| crystal | symmetry | system | method | calculated energy band gap [eV] |
|---|---|---|---|---|
| MnNiSSe | No. 25 | +2% uniaxial strain along [010] | hybrid DFT (HSE06) | 0.0 |
| C4H12Cl2PtS2 | No. 14 | - | ωB97X | 9.1 |